Task: estimate the r2SCAN meta-GGA result for Ti3AgN (Pm-3m, No. 221).
Answer: imaginary part of the interband dielectric function at 0.5 eV 36, imaginary part of the interband dielectric function at 0.75 eV 24, imaginary part of the interband dielectric function at 1 eV 27, imaginary part of the interband dielectric function at 1.25 eV 24, imaginary part of the interband dielectric function at 1.5 eV 34 and imaginary part of the interband dielectric function at 2 eV 23

Q: What does r2SCAN meta-GGA give for Zr4CO (P2/m, No. 10)?
A: The imaginary part of the interband dielectric function at 3 eV is 12 and the imaginary part of the interband dielectric function at 5 eV is 8.6.